According to r2SCAN+rVV10, dolomite-type BaSn(BO3)2 has a pressure dependence of the mean index of refraction d⟨n⟩/dP of 1.99 10⁻³ per GPa, a largest stress-optical coefficient of 7.7 per TPa, a maximum M2 (longitudinal acoustic mode) of 0.71 10⁻¹⁵ s³/kg and a highest value of the Brillouin figure n⁷p²/(ρv) of 32.3 10⁻⁹ m² s/kg.
At the r2SCAN+rVV10 level, tetragonal BaS3 (space group P-42_1m) shows a pressure dependence of the mean index of refraction d⟨n⟩/dP of 28.65 10⁻³ per GPa, a largest stress-optical coefficient of 13.6 per TPa, a maximum M2 (longitudinal acoustic mode) of 47.85 10⁻¹⁵ s³/kg and a highest value of the Brillouin figure n⁷p²/(ρv) of 797.1 10⁻⁹ m² s/kg.
At the r2SCAN+rVV10 level, monoclinic Li3Be2I7 (space group C2/m) shows a pressure dependence of the mean index of refraction d⟨n⟩/dP of 73.49 10⁻³ per GPa, a largest stress-optical coefficient of 24.2 per TPa, a maximum M2 (longitudinal acoustic mode) of 172.82 10⁻¹⁵ s³/kg and a highest value of the Brillouin figure n⁷p²/(ρv) of 782 10⁻⁹ m² s/kg.
At the r2SCAN level, LiInO2 (space group I41/amd) shows a pressure dependence of the mean index of refraction d⟨n⟩/dP of -0.18 10⁻³ per GPa, a largest stress-optical coefficient of 6.75 per TPa, a maximum M2 (longitudinal acoustic mode) of 1.58 10⁻¹⁵ s³/kg and a highest value of the Brillouin figure n⁷p²/(ρv) of 39.5 10⁻⁹ m² s/kg.
According to r2SCAN+rVV10, Li2AuI3 (space group C222) has a pressure dependence of the mean index of refraction d⟨n⟩/dP of 65.90 10⁻³ per GPa, a largest stress-optical coefficient of 79.13 per TPa, a maximum M2 (longitudinal acoustic mode) of 207 10⁻¹⁵ s³/kg and a highest value of the Brillouin figure n⁷p²/(ρv) of 1544.9 10⁻⁹ m² s/kg.
According to r2SCAN+rVV10, half-Heusler LiMgP (space group F-43m) has a pressure dependence of the mean index of refraction d⟨n⟩/dP of -3.52 10⁻³ per GPa, a largest stress-optical coefficient of 12.6 per TPa, a maximum M2 (longitudinal acoustic mode) of 4.05 10⁻¹⁵ s³/kg and a highest value of the Brillouin figure n⁷p²/(ρv) of 44.0 10⁻⁹ m² s/kg.
According to r2SCAN+rVV10, trigonal K2MgSnI6 (space group P312) has a pressure dependence of the mean index of refraction d⟨n⟩/dP of 94.86 10⁻³ per GPa, a largest stress-optical coefficient of 32.07 per TPa, a maximum M2 (longitudinal acoustic mode) of 291.9 10⁻¹⁵ s³/kg and a highest value of the Brillouin figure n⁷p²/(ρv) of 902.1 10⁻⁹ m² s/kg.
At the r2SCAN level, orthorhombic CsCuO (space group Cmcm) shows a pressure dependence of the mean index of refraction d⟨n⟩/dP of 43.23 10⁻³ per GPa, a largest stress-optical coefficient of 87.44 per TPa, a maximum M2 (longitudinal acoustic mode) of 404.54 10⁻¹⁵ s³/kg and a highest value of the Brillouin figure n⁷p²/(ρv) of 1280.3 10⁻⁹ m² s/kg.
According to r2SCAN+rVV10, orthorhombic LiSCN (space group Pnma) has a pressure dependence of the mean index of refraction d⟨n⟩/dP of 29.41 10⁻³ per GPa, a largest stress-optical coefficient of 38.11 per TPa, a maximum M2 (longitudinal acoustic mode) of 35.1 10⁻¹⁵ s³/kg and a highest value of the Brillouin figure n⁷p²/(ρv) of 1726.4 10⁻⁹ m² s/kg.
According to r2SCAN+rVV10, orthorhombic CsCaI3 has a pressure dependence of the mean index of refraction d⟨n⟩/dP of 34.75 10⁻³ per GPa, a largest stress-optical coefficient of 11.7 per TPa, a maximum M2 (longitudinal acoustic mode) of 38.03 10⁻¹⁵ s³/kg and a highest value of the Brillouin figure n⁷p²/(ρv) of 348.2 10⁻⁹ m² s/kg.
According to r2SCAN+rVV10, SrSnP2S6 (space group P21) has a pressure dependence of the mean index of refraction d⟨n⟩/dP of 62.83 10⁻³ per GPa, a largest stress-optical coefficient of 18.53 per TPa, a maximum M2 (longitudinal acoustic mode) of 150.35 10⁻¹⁵ s³/kg and a highest value of the Brillouin figure n⁷p²/(ρv) of 3167 10⁻⁹ m² s/kg.
At the r2SCAN+rVV10 level, monoclinic Cs4Zr3Se14 (space group C2/c) shows a pressure dependence of the mean index of refraction d⟨n⟩/dP of 85.21 10⁻³ per GPa, a largest stress-optical coefficient of 58.6 per TPa, a maximum M2 (longitudinal acoustic mode) of 329.96 10⁻¹⁵ s³/kg and a highest value of the Brillouin figure n⁷p²/(ρv) of 2219.3 10⁻⁹ m² s/kg.